1. AlB3N4 in Imm2, at 4.5 GPa: GLLB-SC (remark: doubtful) hole effective mass (harmonic mean over directions) 1.231 mₑ